First-principles data

At the r²SCAN level, diffusion of carbon along the Σ3 (111)[11̄0] symmetrical tilt grain boundary in face-centered cubic iridium (remark: this method missed its lab check) shows a segregation energy referenced to the solute's lowest-energy site in bulk Ir (negative values favor segregation) of 0.02 eV.